Computed values

Cu12Zn6Ge5TeSe24 (space group C2) by HSE => calculated electronic band gap 0.8 eV
Ca2TeSe (space group Fd-3m) by r2SCAN+rVV10 => density 4.14 g/cm3, energy relative to the most stable decomposition products 21 meV atom⁻¹, E_coh per atom 4.52 eV/atom
ZnBeSe2 (space group Pca21) by r²SCAN => ΔH_f -0.9 eV/atom
Ag(BF4)F2 (space group C2/m) by r2SCAN+rVV10 => net magnetic moment μ 0.0 μ_B/atom
MnPd3Te8 (space group C2/m) by r2SCAN+rVV10 (remark: the magnetic order is undecided) => net magnetic moment μ 0.0 μ_B/atom
NdTa3O9 (space group Pmc2_1) by HSE (remark: 4f levels left out) => calculated electronic band gap E_g with SOC included 4.00 eV
Ag2SiTe3 (space group Imm2), neutral Te vacancy by r2SCAN+rVV10 => M_tot(with vacancy) − M_tot(pristine) 0.00 μB
Y3CuO6 (space group P-1), (1-10) surface plane by r2SCAN+U+rVV10 => ionization energy 6.2 eV
ZnInSb2Se4S2 (space group P2_1/m) by r2SCAN+rVV10 => ΔH_f -0.4 eV/atom
Hf5N2 (space group C2/c) by r²SCAN => net magnetic moment μ 0.0 μ_B/atom
K4BaCu6O12 (space group Cmmm) by r2SCAN+U => ΔH_f -1.2 eV/atom
Sc2V2O7 (space group Fd-3m), (211) surface plane by r²SCAN (remark: perhaps lowered by a distortion) => surface energy σ 1.1 J m-2
NaAg2AlF6 (space group P2_1/c) by r2SCAN+rVV10 => G 19 GPa, modulus of elasticity in tension 54 GPa
Sc3TiAs4 (space group R-3m) by r2SCAN, harmonic => lowest Γ-point optical phonon frequency (r2SCAN, negative if imaginary) 95 cm^-1, largest vibrational wavenumber at the Brillouin-zone centre (r2SCAN, LO shift omitted) 285 cm^-1, r2SCAN minimum phonon frequency ω_min over cell-doubling modes (< 0 if imaginary) 51 cm^-1, phonon ω_min (r2SCAN, negative if imaginary, else 0) 0 cm^-1, highest lattice vibrational frequency from the r2SCAN meta-GGA 286 cm^-1, average phonon frequency ⟨ω⟩ calculated with r2SCAN 189 cm^-1
LaGd (space group P6_3/mmc), (10-13) surface plane by r²SCAN => surface energy σ 0.9 J m-2
Al35N36H3 (space group P3m1) by r²SCAN => G 125 GPa, modulus of elasticity in tension 310 GPa
La3AsS3 (space group R3c), (10-10) surface plane by r²SCAN => surface energy σ 0.8 J m-2
Co3CuAl4 (space group Im-3m) by r²SCAN => density 6.14 g/cm3, energy relative to the most stable decomposition products 25 meV atom⁻¹, E_coh per atom 4.50 eV/atom, Fermi-level density of states 0.33 per eV per atom
AlTi3N2 (space group P6_3/mmc) by r²SCAN => density 4.64 g/cm3, energy relative to the most stable decomposition products 15 meV atom⁻¹, E_coh per atom 6.04 eV/atom, Fermi-level density of states 0.50 per eV per atom
CsAgThTe3 (space group Cmcm), elements: metals by r2SCAN+rVV10 => E_form of the lowest-energy stoichiometric antisite pair 2.44 eV
SrLaCuGaO5 (space group Cm) by r²SCAN => net magnetic moment μ 0.0 μ_B/atom
Mg6Sb2Te3 (space group Imm2) by r2SCAN+rVV10 => net magnetic moment μ 0.0 μ_B/atom
As3Se4 (space group C2/m), (11-2) surface plane by r2SCAN+D4 => surface energy σ 0.1 J m-2
ScGaS3 (space group Cmc2_1) by derived from HSE06, and from the study of doping limits (r2SCAN+rVV10, against HSE06's band edges) => separation of the n-type and p-type Fermi-level pinning energies 2.37 eV